Calculations on zirconium substituting for zinc (site 3 of 3) in 6H-ZnS (1 out of 18) with PBEsol (remark: doubtful: the moment doesn't fit the electron count, so bands are partly filled on this k-mesh) yield a theoretical widest gap near the Fermi level of 2.091 eV and a theoretical gap between filled and empty levels of 0.000 eV. Experiment gives undoped ZnS (6H, P63mc) a band gap of 3.84 eV.
With r2SCAN, we obtain for Mg2ZnHgSSe3 (Pm, #6) a hole mass (harmonic mean over directions) of 0.347 m_e.